With r2SCAN, we obtain for an O atom (bonded to 2 In and 1 Ga at 1.85 to 2.12 Å) in amorphous oxide with a metal composition of In:Ga:Zn = 4:1:1 (quenched, defect-free, sample ID 3) (remark: such values missed their lab check; a learned potential made the glass) a ¹⁷O NMR quadrupolar coupling parameter C_Q of 5.28 MHz and an electric-field-gradient (EFG) asymmetry η of 0.21.
With HSE06, we obtain for the H-B pair (H_i–B_Si) in sinoite (disilicon dinitride oxide) (global-minimum configuration found for each charge state) (remark: the supercell may bias an open shell's anisotropy; a charge isn't stable at this strain; not checked against measurements) a (+1/0) charge transition level above the VBM at +1.5% hydrostatic volume change of -0.003 eV, a (+1/0) charge transition level above the VBM at +2% biaxial strain in the (001) plane of -0.391 eV and a thermodynamic transition level ε(+1/0) relative to the valence band maximum, uniaxial stress along [100] giving +1% strain of -0.053 eV.
Calculations on the surface dissociation step SiHI3* + * → SiHI2* + I* on Co/Si-terminated CoSi(100) with RPBE//rev-vdW-DF2 (remark: not checked against measurements; an adsorbate has partly split) yield a reaction energy for separately adsorbed reactants and products of -0.60 eV.
Calculations on cleavage of adsorbed cyclo[CH(SiH2)CHCHCHCH] into adsorbed cyclopentadienyl and adsorbed SiH2 on the Si-terminated NiSi2(111) surface with rev-vdW-DF2 (remark: this method missed its lab check) yield a barrier height from the adsorbed reactant to the transition state of 1.23 eV.